First-principles data

- TiSi3C4 in P-4m2, +1.2% uniaxial strain along [001]: GFN1-xTB (tight binding) strain energy E_s 0.904 meV/atom, uniaxial stress (tension positive) 2.152 GPa
- SnO, sheet, +1% uniaxial strain along a shortest lattice vector, other dimensions held: SevenNet-l3i5 (machine-learned potential) strain energy E_s 0.432 meV/atom, uniaxial stress as force per unit width (positive for tension) 0.364 N/m
- magnesium zinc oxide MgZnO2 in P4/mmm, no. 123, (001)-plane biaxial strain: -0.75%: DFT (LDA) strain energy E_s 1.008 meV/atom, direction-averaged in-plane stress σ_ip (positive for tension) -2.377 GPa
- yttrium scandium indium nitride YSc2InN4 in I-4m2, no. 119, (001)-plane biaxial strain: +2%: DFT (LDA) strain energy E_s 11.05 meV/atom, direction-averaged in-plane stress σ_ip (positive for tension) 6.992 GPa
- Fe2Pt3Ni3 in Cmmm, +3% uniaxial strain along [010]: MACE-MPA-0 (machine-learned potential) strain energy E_s 7.383 meV/atom, uniaxial stress (tension positive) 6.056 GPa
- B2 AuMg in Pm-3m, no. 221, +3.6% strain applied along the [001] axis: PET-OMat-S (machine-learned potential) strain energy E_s 3.343 meV/atom, uniaxial stress (tension positive) 1.622 GPa
- La2GaAl2As in Imm2, +0.8% biaxial strain in the (001) plane: PET-OMat-S (machine-learned potential) strain energy E_s 1.054 meV/atom, direction-averaged in-plane stress σ_ip (positive for tension) 0.872 GPa
- FePtNi6 intermetallic in Pmm2, no. 25, (001)-plane biaxial strain: -0.5%: MACE-MPA-0 (machine-learned potential) strain energy E_s 0.640 meV/atom, direction-averaged in-plane stress σ_ip (positive for tension) -1.762 GPa